crystal	symmetry	case	method	remark	result
Se5 Sn5 Te1	P-1	neutral tin-site vacancy (site 1 of 3), cell size N_atoms = 33	PBEsol	-	electronic density of states near the Fermi level (within about 0.4 eV) 0.458 states/eV per atom
Hf3 Ir1 Sb2 Zr3	P31m	-	r2SCAN+SOC	-	electronic density of states near the Fermi level (within about 0.4 eV) 0.675 states/eV per atom
Ca2Ru2O7	I41/amd	Cl substituting for O (next to 4 Ca), 1 in 28	PBEsol	-	electronic density of states near the Fermi level (within about 0.4 eV) 0.533 states/eV per atom
Ga1 Ir1 Sc1	Pnma	lead at the gallium position, on 1 of 8 sublattice sites	r2SCAN+SOC	-	electronic density of states near the Fermi level (within about 0.4 eV) 0.487 states/eV per atom
Al1 C1 Sc2 Y1	P4/mmm	lutetium at the yttrium position, on 1 of 8 sublattice sites	optB88-vdW	doubtful: the average over energy may be far from the value at the Fermi level itself, and can even change the other way	electronic density of states near the Fermi level (within about 0.4 eV) 0.428 states/eV per atom
ordered Ba4AgAs0.5P0.5	C2/m	-	r2SCAN	-	electronic density of states near the Fermi level (within about 0.4 eV) 0.938 states/eV per atom; ΔE_mix vs. P2/m Ba4AgP and P2/m Ba4AgAs 0.203 meV/atom
RuPdGaAl	Pmmm	Hg substituting for Ga, 1 in 8	r2SCAN	-	electronic density of states near the Fermi level (within about 0.4 eV) 0.266 states/eV per atom
Fe1 P1 Ti1	P-62m	-	BLYP	-	electronic density of states near the Fermi level (within about 0.4 eV) 0.750 states/eV per atom
Al2 B2 Fe2 Pd1	Cmmm	neutral iron-on-aluminum antisite defect, cell size N_atoms = 35	MGGAC	-	electronic density of states near the Fermi level (within about 0.4 eV) 0.326 states/eV per atom; near-E_F spin polarization -13.06 %; net spin magnetic moment per cell 19.33 μB; largest local magnetic moment (spin contribution) 3.062 μB
2H-TaS2	P63/mmc	Hf substituting for Ta, 7.14% Hf	r2SCAN+rVV10	doubtful: the cells may differ in a second way, such as a distortion that only some of them made, so their differences needn't come from the stated change	electronic density of states near the Fermi level (within about 0.4 eV) 0.555 states/eV per atom
Mn8N	Fm-3m	-	r2SCAN	doubtful	electronic density of states near the Fermi level (within about 0.4 eV) 0.769 states/eV per atom; near-E_F spin polarization -24.51 %; largest local magnetic moment (spin contribution) 4.271 μB
Cu2 Hg1 Se1 Sn1 Te3	Cm	arsenic at the selenium position, on 1 of 4 sublattice sites	PBEsol	-	electronic density of states near the Fermi level (within about 0.4 eV) 0.251 states/eV per atom
Cr4 Hf1 W1	F-43m	-	MS0	-	electronic density of states near the Fermi level (within about 0.4 eV) 0.889 states/eV per atom
Ba3SrAu4	Im-3m	neutral Au vacancy, 32-atom cell	r2SCAN	-	electronic density of states near the Fermi level (within about 0.4 eV) 0.718 states/eV per atom
Ca1 Ge3 Zn4	P4/mmm	neutral germanium-site vacancy (8-fold site), cell size N_atoms = 32	BEEF-vdW	doubtful	electronic density of states near the Fermi level (within about 0.4 eV) 0.256 states/eV per atom
Al2 Cu3 Hf2 Ni1	P3m1	scandium at the hafnium position (14-fold site), on 1 of 8 sublattice sites	r2SCAN	-	electronic density of states near the Fermi level (within about 0.4 eV) 0.411 states/eV per atom
Hf3 N8 Sc5	R-3m	boron at the nitrogen position (next to 3 Hf and 3 Sc), on 1 of 16 sublattice sites	r2SCAN	-	electronic density of states near the Fermi level (within about 0.4 eV) 0.163 states/eV per atom
Au1 Si1 Y1	P-6m2	-	HSE06	-	electronic density of states near the Fermi level (within about 0.4 eV) 0.436 states/eV per atom
Ca1 Ir4 Si2	P4_2/mnm	neutral iridium-site vacancy, cell size N_atoms = 28	rev-vdW-DF2	-	electronic density of states near the Fermi level (within about 0.4 eV) 0.621 states/eV per atom
NiAs-type SnCu	P63/mmc	-	vdW-DF-C09	-	electronic density of states near the Fermi level (within about 0.4 eV) 0.317 states/eV per atom
C3 Ge3 Si8 Sn2	Pm	-	SCAN	-	electronic density of states near the Fermi level (within about 0.4 eV) 0.103 states/eV per atom
B2 NiAl	Pm-3m	magnesium at the aluminum position, on 1 of 16 sublattice sites	optB86b-vdW	-	electronic density of states near the Fermi level (within about 0.4 eV) 0.444 states/eV per atom
VRh3Ga2	P4/mmm	Zn substituting for Ga, 1 in 8	PBEsol	-	electronic density of states near the Fermi level (within about 0.4 eV) 0.586 states/eV per atom
Au1 Ba1 Sb1 Se3	P2_1/m	magnesium at the antimony position, on 1 of 4 sublattice sites	PBEsol	-	electronic density of states near the Fermi level (within about 0.4 eV) 0.068 states/eV per atom
Co2 La9 Sn3	P-3m1	neutral cobalt-site vacancy, cell size N_atoms = 28	PBEsol	-	electronic density of states near the Fermi level (within about 0.4 eV) 0.961 states/eV per atom
Hf1 In5 Lu2	Cmmm	-	HSE06	-	electronic density of states near the Fermi level (within about 0.4 eV) 0.517 states/eV per atom; ΔE_mix vs. Cmmm Lu3In5 and Cmmm Hf3In5 24.24 meV/atom
HfNi6Ga6	C2/m	Zn substituting for Ga (site 3 of 3), 1 in 12	HSE06	-	electronic density of states near the Fermi level (within about 0.4 eV) 0.388 states/eV per atom
La2 P4 Pt3 Ru1	P-4m2	scandium at the lanthanum position, on 1 of 8 sublattice sites	rMS-RPBEl	-	electronic density of states near the Fermi level (within about 0.4 eV) 0.430 states/eV per atom
rhombohedral Mn5Al8	-	-	LDA	doubtful	electronic density of states near the Fermi level (within about 0.4 eV) 0.763 states/eV per atom; near-E_F spin polarization -18.24 %; largest local magnetic moment (spin contribution) 2.160 μB
Ge4 Ir1 Rh3 Y2	C222	silicon at the germanium position (next to 1 Ge and 4 Rh), on 1 of 12 sublattice sites	rev-vdW-DF2	-	electronic density of states near the Fermi level (within about 0.4 eV) 0.449 states/eV per atom
Bi4 In5 Sn2	P2/m	neutral bismuth-on-tin antisite defect, cell size N_atoms = 33	vdW-DF3-opt2	-	electronic density of states near the Fermi level (within about 0.4 eV) 0.492 states/eV per atom
Mo	-	zirconium on a lattice site, on 1 of 32 sublattice sites	HSE06	-	electronic density of states near the Fermi level (within about 0.4 eV) 0.454 states/eV per atom